DFT results

With r²SCAN, we obtain for La3Co4Si2B2Br (I-4m2) (no spin) a formation enthalpy of -0.66 eV per atom. With r²SCAN, we obtain for PdGe2 (Fm-3m) a formation enthalpy of -0.13 eV per atom. With r²SCAN, we obtain for AgPaO3 (No. 62) a formation enthalpy of -2.72 eV per atom. With HSE06, we obtain for copper metavanadate (No. 14) a formation enthalpy of -2.03 eV per atom.